LAK on r2SCAN geometries gives an O atom (bonded to 3 In and 1 Zn; 2.71 Å from the defect) at an O vacancy (charge 0; the missing O was bonded to 3 In; nearest metals In at 1.8 Å, In at 1.9 Å, In at 2.3 Å, Ga at 3.2 Å and Zn at 3.6 Å) in InGaZnO4 in a low-density amorphous state at 4.75 g/cm³ (remark: such values missed their lab check; a learned potential made the glass; the sign means little, as η is near 1) a ¹⁷O C_Q of 1.88 MHz.